Calculated properties

Task: estimate the r²SCAN+U+rVV10 result for monoclinic Co1 Mn2 O6 (space group #12).
Answer: constant-volume specific heat (Cv, 298 K) 0.574 J g⁻¹ K⁻¹

Q: What does r²SCAN give for monoclinic BaBr2·2H2O (space group #15)?
A: The largest phonon frequency in the Brillouin zone is 3591 cm-1, the highest longitudinal-optic mode frequency at the Brillouin zone centre is 3591 cm-1, the average phonon frequency is 843 cm-1, the Debye temperature ΘD based on the mean phonon frequency ⟨ω⟩ is 1617 K, the largest phonon band gap is 1865 cm-1 and the ZPVE is 156.8 meV/atom.

Task: estimate the r²SCAN+rVV10 and r²SCAN result for orthorhombic Ag2 I4 Zn1 (space group #31).
Answer: maximum thickness-shear electromechanical coupling coefficient k² 5.1 %, largest effective e31 of a substrate-clamped film 0.21 C/m² and maximum piezoelectric energy-harvesting figure of merit (FOM) 0.79 GPa

Task: estimate the r²SCAN+U and HSE06 result for tetragonal F6 Nb1 Ti1 (space group #139) (remark: has imaginary modes).
Answer: ωLO,max 678 cm-1